Computed values

crystal & symmetry & method & result \\
\hline
MnRu & P63/mmc & PBE & largest atomic moment 2.48 μB; magnetisation 0.00 T; size of the spin polarisation at Fermi level 0.0 %; lead of parallel spins over the best other order -133 meV per magnetic atom \\
tetragonal LaRhGe & P4/nmm & PBE & net magnetic moment 0.00 μB/atom \\